DFT results

compound	space group	system	method	remark	result
antipolar orthorhombic (Pbca) Hf0.5Zr0.5O2 with In on 3.12% of the cation sites and Ta on 3.12% of the cation sites	-	stress-free, one quasi-random Hf15Zr15InTaO64 cell	r2SCAN+rVV10	not checked against measurements	total energy difference with respect to the polar Pca2_1 polymorph -17.1 meV per formula unit
amorphous SiO2 with 4.1 OH per nm²	-	reaction O-[C3H9Si]* + Hf(MeCp)2Me2 → O-Hf(MeCp)2Me* + [C3H9Si]Me (Hf(MeCp)2Me2 = dimethylbis(methylcyclopentadienyl)hafnium) at a full inhibitor layer of (dimethylamino)trimethylsilane (bound by SiMe3(NMe2) + H* → SiC3H9* + C2H7N; 2.8 per nm²), less one molecule per cell,, 1.45 nm² cell	HSE06-D3(BJ)//r2SCAN+rVV10	not checked against measurements; one patch of a glass that a learned potential made; the slab has a lower form	reaction energy from the separated reactants to the adsorbed products -1.46 eV; reaction energy including product desorption, relative to the separated reactants -0.90 eV
rearranged bare (010)-oriented beta-Ga2O3 surface that has adsorbed 0.7 × 10¹⁴ HBr molecules/cm²	-	1.37 nm² slab cell	r2SCAN+rVV10	-	total number of ruptured back bonds in the cell 0.0
Br atom loss from gaseous IrBr3 to form IrBr2	-	-	PBE0-D3(BJ)//ωB97X-D3(BJ)	not checked against measurements	BDE at 0 K 2.16 eV
dissociative ionization of gas-phase HfF4(OH2) by electron impact to give HfF3(OH2)⁺ + F + 2e⁻	-	-	PBE0-D3(BJ)//ωB97X-D3(BJ)	not checked against measurements	thermochemical threshold at 0 K 12.97 eV
O* on Si-terminated tetragonal MoSi2(112) with additional Si preadsorbed at a coverage of 16.9 nm⁻²	-	slab cell with a surface area of 1.24 nm²	rev-vdW-DF2	this method missed its lab check on clean surfaces; the surface itself rearranges; the layer rearranges into a lower form than its reference	formation energy with H2O(g) and H2(g) as reference states -1.70 eV; adsorption energy difference from the bare surface (positive if weaker) -0.81 eV
gaseous TiF4(thf)⁺	-	doublet, in loosely held pieces, cation of: tetrafluoro(tetrahydrofuran)titanium	ωB97X-D3(BJ)	-	stockholder (Hirshfeld) charge on Ti 0.86 e; minimum Hirshfeld charge on a single F atom -0.23 e; maximum F partial atomic charge (Hirshfeld) -0.18 e; Hirshfeld spin population ρ_spin(Ti) 0.00; integrated spin density on each F atom (Hirshfeld partitioning) 0.00
α-Al2O3	R-3c	Br on O's site, net spin 0 μB at charge +5 and 1 μB at charge +4	DD-r2SCAN + one-dimensional multiphonon theory with HSE06 coupling	it has rearranged away from the named sites; one charge is never the lowest (negative U); an unsure charge correction; the repulsion is overstated; such values missed their lab check badly, and real capture can be far faster	σ_p(T = 300 K) for direct multiphonon capture of a hole at a defect of charge +4 2.1e-24 cm²